compound & space group & system & functional & total spin population on the C atoms [electrons] & total spin population on the S atoms [electrons] & total spin population on the Si atoms [electrons] & total spin population on the V atoms [electrons] \\
\hline
4H-silicon carbide & No. 186 & S on the C site complexed with vanadium on the Si site, 4H phase, net charge 0, total spin 3/2, k sites of the carbon and silicon sublattices, approximate point group Cs & r²SCAN on HSE06 geometries & 0.33 & 0.08 & 0.49 & 2.11 \\